DFT results

DFT-r2SCAN predicts that Rh<sub>5</sub>Ba<sub>2</sub>Sb<sub>4</sub> (space group #69) has a bare Drude plasma energy of 2.95 eV, a minimum unscreened ħω_p over polarizations of 2.14 eV, a position of the lowest plasmon resonance of 11.54 eV, a total solar absorptance of an opaque surface of 50 %, a luminous transmittance T<sub>lum</sub> for a 10 nm thin film of 34 % and a hyperbolic spectral bandwidth Δ(ħω) of 0.00 eV.

DFT-r2SCAN gives AlAu<sub>7</sub> (space group #225) a bare Drude plasma energy of 7.24 eV, a quasi-static Q<sub>LSPR</sub> (−ε<sub>1</sub>/ε<sub>2</sub>) at 633 nm of 1.4, a total solar absorptance of an opaque surface of 25 %, a luminous transmittance T<sub>lum</sub> for a 10 nm thin film of 44 % and an average imaginary part of the interband relative permittivity (800–2500 nm) of 29.

DFT-r2SCAN gives L12 Tl<sub>3</sub>La (space group #221) a bare Drude plasma energy of 5.66 eV, a position of the lowest plasmon resonance of 10.88 eV, a quasi-static Q<sub>LSPR</sub> (−ε<sub>1</sub>/ε<sub>2</sub>) at 633 nm of 1.2, a total solar absorptance of an opaque surface of 27 %, a luminous transmittance T<sub>lum</sub> for a 10 nm thin film of 31 % and an average imaginary part of the interband relative permittivity (800–2500 nm) of 44.

DFT-r2SCAN predicts that Ca5Mg (space group P4/mmm) has a bare Drude plasma energy of 4.03 eV, a minimum unscreened ħω_p over polarizations of 3.95 eV, a position of the lowest plasmon resonance of 4.19 eV, an extent of the optically clear region above the plasmon energy of 0.00 eV, a quasi-static Q<sub>LSPR</sub> (−ε<sub>1</sub>/ε<sub>2</sub>) at 633 nm of 2.1 and a total solar absorptance of an opaque surface of 24 %.

DFT-r2SCAN gives GaCu<sub>8</sub>Ge<sub>2</sub> (space group #71) a bare Drude plasma energy of 6.12 eV, a minimum unscreened ħω_p over polarizations of 5.58 eV, a position of the lowest plasmon resonance of 15.35 eV, a quasi-static Q<sub>LSPR</sub> (−ε<sub>1</sub>/ε<sub>2</sub>) at 633 nm of 1.2, a total solar absorptance of an opaque surface of 29 % and a luminous transmittance T<sub>lum</sub> for a 10 nm thin film of 40 %.

DFT-r2SCAN gives RuNiGe (space group #8) a bare Drude plasma energy of 3.58 eV, a minimum unscreened ħω_p over polarizations of 2.72 eV, a position of the lowest plasmon resonance of 21.72 eV, a quasi-static Q<sub>LSPR</sub> (−ε<sub>1</sub>/ε<sub>2</sub>) at 633 nm of 0.09, a total solar absorptance of an opaque surface of 40 % and a luminous transmittance T<sub>lum</sub> for a 10 nm thin film of 21 %.

DFT-r2SCAN gives Au<sub>5</sub>AgPd<sub>6</sub> (space group #65) a bare Drude plasma energy of 5.61 eV, a minimum unscreened ħω_p over polarizations of 5.51 eV, a quasi-static Q<sub>LSPR</sub> (−ε<sub>1</sub>/ε<sub>2</sub>) at 633 nm of 0.60, a total solar absorptance of an opaque surface of 34 %, a luminous transmittance T<sub>lum</sub> for a 10 nm thin film of 30 % and a hyperbolic spectral bandwidth Δ(ħω) of 0.00 eV.

DFT-r2SCAN gives Ga<sub>5</sub>Pt<sub>2</sub>Sc<sub>5</sub> (space group #12) a bare Drude plasma energy of 2.59 eV, a minimum unscreened ħω_p over polarizations of 2.28 eV, a position of the lowest plasmon resonance of 14.30 eV, a total solar absorptance of an opaque surface of 45 %, a luminous transmittance T<sub>lum</sub> for a 10 nm thin film of 23 % and a hyperbolic spectral bandwidth Δ(ħω) of 0.00 eV.

DFT-r2SCAN gives Al<sub>3</sub>OsU<sub>2</sub> (space group #194) a bare Drude plasma energy of 2.62 eV, a minimum unscreened ħω_p over polarizations of 2.54 eV, a position of the lowest plasmon resonance of 15.96 eV, a total solar absorptance of an opaque surface of 42 %, a luminous transmittance T<sub>lum</sub> for a 10 nm thin film of 15 % and a hyperbolic spectral bandwidth Δ(ħω) of 0.00 eV.

DFT-r2SCAN gives CuGeAs<sub>2</sub> (space group #122) a bare Drude plasma energy of 4.18 eV, a minimum unscreened ħω_p over polarizations of 4.06 eV, a position of the lowest plasmon resonance of 17.02 eV, a total solar absorptance of an opaque surface of 53 %, a luminous transmittance T<sub>lum</sub> for a 10 nm thin film of 51 % and a hyperbolic spectral bandwidth Δ(ħω) of 0.00 eV.

DFT-r2SCAN predicts that Ca2MgAl2 (space group Immm) has a bare Drude plasma energy of 4.53 eV, a minimum unscreened ħω_p over polarizations of 3.11 eV, a position of the lowest plasmon resonance of 11.07 eV, a quasi-static Q<sub>LSPR</sub> (−ε<sub>1</sub>/ε<sub>2</sub>) at 633 nm of 1.0, a total solar absorptance of an opaque surface of 33 % and a luminous transmittance T<sub>lum</sub> for a 10 nm thin film of 42 %.

DFT-r2SCAN gives Sn<sub>3</sub>IrLa<sub>4</sub> (space group #25) a bare Drude plasma energy of 2.31 eV, a minimum unscreened ħω_p over polarizations of 1.97 eV, a position of the lowest plasmon resonance of 12.29 eV, a total solar absorptance of an opaque surface of 50 %, a luminous transmittance T<sub>lum</sub> for a 10 nm thin film of 30 % and a hyperbolic spectral bandwidth Δ(ħω) of 0.00 eV.